* Cu3Se2 (P-421m), (001) surface: DFT-r2SCAN vacuum work function 5.2 eV
* K₆Li₄Ba₅Mg₅H₃₀ (P1): DFT-r2SCAN ρ_calc 2.60 g/cm³, cohesive energy (E_coh) 2.44 eV per atom
* LaBiOS₂ (C2/m), (100) surface: r²SCAN+D4 surface energy γ 0.2 J/m²
* CoRuAlSi (Pmmm): DFT-r2SCAN enthalpy of formation -0.6 eV per atom